First-principles data

PBEsol gives diffusion of the pair of substitutional S and a vacancy on Sc sites along the Σ5 (310)[001] symmetric tilt grain boundary in L12 Al3Sc (remark: not checked against measurements; a path might leave an antisite behind; may depend on the cell's width; a lower path may exist) a migration barrier in the easiest direction minus the bulk's of -0.60 eV and a migration barrier in the easiest direction minus the bulk's, plus the segregation energy of -2.35 eV.
PBEsol predicts that diffusion of the Ti self-interstitial along the coincidence interface of C54 TiSi2(001) with N-terminated wurtzite AlN(000-1) (4:9 surface cell match, 0.1° rotation, AlN strained by 2.5% and 1.9%, a < b < c setting) (remark: the same calculation in r2SCAN missed its lab check; an idealized interface; the defect's lowest form includes an antisite, and might come apart; a path might leave an antisite behind) has a migration barrier in the easiest direction minus the bulk's of 0.15 eV and a migration barrier in the easiest direction minus the bulk's, plus the segregation energy of -2.92 eV.